Simulation summary

compound	symmetry	system	method	result
HKO$_{6}$V$_{2}$	R3	-	B3LYP	calculated smallest direct gap 3.959 eV
Ni4AgCuSn2	R-3m	+0.75% biaxial strain in the (10-10) plane	DFT-PBE	strain normal to the (10-10) plane -0.914 %
AsCaO$_{3}$	Fm$\bar{3}$m	-	SevenNet-l3i5 (machine-learned potential)	volume 12.0 Å³ per atom
MnSi$_{2}$Ti	P2$_{1}$	-	DFT-r2SCAN	magnetic moment 0.27 μB per atom